Calculations on CsTlTcFCl5 [Imm2] with r2SCAN+SOC (remark: doubtful: the cell and its end members may not have kept one structure) yield a mixing energy relative to Cs2TcFCl5 and Tl2TcFCl5 in the I4mm structure of 9.701 meV/atom.